First-principles data

single Co atom inserted into an amorphous SiN:H network with 20 at.% H, charge +3, Fermi level at mid-gap, mean over cells' lowest sites by HSE06 on r2SCAN geometries (remark: not checked against measurements; the glass is a bond-switching model; charge or spin leaves the guest in some cells; an electronic state is unsure) → solution energy referenced to the isolated Co atom 1.38 eV